{"formula": "Sr4OSe3", "sg": "P4/mmm", "xc": "GW (G0W0 from HSE06)", "calculated smallest direct gap [eV]": 3.616}
{"formula": "hawleyite (CdS)", "case": "applied [110]–[001] shear of +1.5%", "xc": "SCAN+rVV10", "calculated smallest direct gap [eV]": 1.428, "lab value": "unstrained CdS (sphalerite, F-43m): band gap = 2.42 eV (298 K)"}
{"formula": "SnHgLi₂SeTe₃", "sg": "Cm, #8", "case": "+2.4% axial strain along [010] at fixed cross-section", "xc": "DFT-r2SCAN", "calculated smallest direct gap [eV]": 0.704}
{"formula": "AlGa₂BN₄", "sg": "P-42m, #111", "case": "(001) in-plane biaxial strain of +1.5%", "xc": "DD-r²SCANH", "calculated smallest direct gap [eV]": 4.656}
{"formula": "HgP2", "sg": "Pna21", "xc": "DFT-r2SCAN", "calculated smallest direct gap [eV]": 1.599}
{"formula": "CdFeCs₂C₆N₆", "sg": "Fm-3m, #225", "case": "under 4 GPa", "xc": "DFT-HSE06", "calculated smallest direct gap [eV]": 6.125}
{"formula": "ordered SnSe₀.₅Te₀.₅", "sg": "Pmmn, #59", "case": "lattice fixed to that of Pb₂SeTe", "xc": "DFT-HSE06", "calculated smallest direct gap [eV]": 0.306}
{"formula": "H", "sg": "P6₃/mmc, #194", "case": "under 2 GPa", "xc": "TASK", "calculated smallest direct gap [eV]": 10.91, "lab value": "H2 (solid, P63/mmc) at ambient pressure: band gap = 15.0 eV (solid molecular hydrogen)"}
{"formula": "AlIn₃As₃Sb", "sg": "Pmm2, #25", "xc": "N12-SX", "calculated smallest direct gap [eV]": 0.623}
{"formula": "RbFr₂H₃", "sg": "I4/mmm, #139", "case": "biaxially strained by -3% in the (100) plane, cell otherwise fixed", "xc": "HSEsol+SOC", "calculated smallest direct gap [eV]": 2.775}
{"formula": "SnCa₂O₄", "sg": "Imma, #74", "xc": "DFT-HSE06", "calculated smallest direct gap [eV]": 4.214, "lab value": "SnCa2O4 (Pbam): band gap = 5.05 eV"}
{"formula": "K₂PCl₅", "sg": "I4mm, #107", "xc": "DFT-HSE06", "calculated smallest direct gap [eV]": 4.146}
{"formula": "wolframite-type TaScO₄", "xc": "HSE12s", "calculated smallest direct gap [eV]": 6.202}
{"formula": "CaK₂H₃F", "sg": "Immm, #71", "case": "(001) in-plane biaxial strain of -0.5%", "xc": "DFT (LDA)", "calculated smallest direct gap [eV]": 2.960}
{"formula": "AlB₂N₃", "sg": "I-4m2, #119", "case": "(110) in-plane biaxial strain of +0.75%", "xc": "LAK", "calculated smallest direct gap [eV]": 4.631}
{"formula": "Li5H4F", "sg": "C2/m", "xc": "DFT-HSE06", "calculated smallest direct gap [eV]": 5.296}